DFT results

Within PBE, MgNd$_2$Te$_4$ (Fd$\bar{3}$m) is found to have a density of 5.15 g/cm3 and a ΔE vs. competing phases of 52 meV/atom.
rubidium diuranate (Rb$_2$U$_2$O$_7$) (P2$_1$/m) was studied in r²SCAN+rVV10, where its density equals 6.61 g/cm3 and its E$_{coh}$ equals 6.13 eV/atom.